Computed values

We ran PBEsol on the (010) surface of CdZn2S3 (Cc) (5.9 Å film) and found that its conduction band minimum below the vacuum level is 3.74 eV.
We ran PBEsol on a PbSn4Se5(100) slab (C2/m) (6.1 Å film) (remark: doubtful: the cells may differ in a second way, such as a distortion that only some of them made, so their differences needn't come from the stated change) and found that its conduction band minimum below the vacuum level is 4.24 eV.
We ran r2SCAN on a Cs2OsCl5Br(100) slab (I4mm) (14.6 Å film) and found that its conduction band minimum below the vacuum level is 5.21 eV.
When a thin film exposing the (110) face of TiNiGe (about 8 Å thick (on the ordered crystal's own axes)) is calculated with optB88-vdW, the conduction band minimum below the vacuum level is 3.90 eV.
We ran r2SCAN+rVV10+SOC on a ScIn2N3(010) slab (Immm) (4.6 Å film) and found that its conduction band minimum below the vacuum level is 3.37 eV.
We ran HSE06 on the (10-10) surface of NiAs-type BaO (P63/mmc) (13.0 Å film) and found that its conduction band minimum below the vacuum level is 0.64 eV. In experiments on BaO (Fm-3m), the electron affinity is 1.3 eV.
When a 2D form of kaolinite H4Al2Si2O9 (1 layer) is calculated with r2SCAN+D3(BJ) (remark: doubtful), the conduction band minimum below the vacuum level is 3.52 eV.
When a Tl2ZrBr6(110) slab (C2/m) (11.9 Å film) is calculated with HSE12 (remark: doubtful: the cells may differ in a second way, such as a distortion that only some of them made, so their differences needn't come from the stated change), the conduction band minimum below the vacuum level is 3.57 eV.
We ran HSE06 on a Zn5SeTe4(100) slab (I-4m2) (8.5 Å film) and found that its conduction band minimum below the vacuum level is 3.28 eV.
When the (010) surface of Cu2TeSe3 (Cc) (17.1 Å film) is calculated with r2SCAN, the conduction band minimum below the vacuum level is 4.58 eV.
When an AlBNP(11-20) slab (P3m1) (4.7 Å film) is calculated with LDA, the conduction band minimum below the vacuum level is 4.17 eV.
We ran rVV10 on a sheet of LuH2Br (R-3m) (2 layers) and found that its conduction band minimum below the vacuum level is 3.30 eV.